At the r2SCAN+rVV10 level, a free-standing (111) slab of monoclinic (P21/c) HfO<sub>2</sub> with 5 cation layers (at +1.5% biaxial strain, bare) (remark: not checked against measurements) shows an average nearest-neighbour bond length in cation plane 1 counted inwards from the surface (mean of upper and lower faces) of 2.105 Å, an average nearest-neighbour bond length in cation plane 2 counted inwards from the surface (mean of upper and lower faces) of 2.131 Å and an average nearest-neighbour bond length in cation plane 3 counted inwards from the surface (mean of upper and lower faces) of 2.132 Å.
According to r2SCAN+rVV10, a free-standing (101) film of 12 cation layers cut from monoclinic (P21/c) ZrO2 (bare) (remark: not checked against measurements) has an average nearest-neighbour bond length in cation plane 1 counted inwards from the surface (mean of upper and lower faces) of 2.036 Å, an average nearest-neighbour bond length in cation plane 2 counted inwards from the surface (mean of upper and lower faces) of 2.125 Å, an average nearest-neighbour bond length in cation plane 3 counted inwards from the surface (mean of upper and lower faces) of 2.141 Å, an average nearest-neighbour bond length in cation plane 4 counted inwards from the surface (mean of upper and lower faces) of 2.141 Å, an average nearest-neighbour bond length in cation plane 5 counted inwards from the surface (mean of upper and lower faces) of 2.141 Å and an average nearest-neighbour bond length in cation plane 6 counted inwards from the surface (mean of upper and lower faces) of 2.141 Å.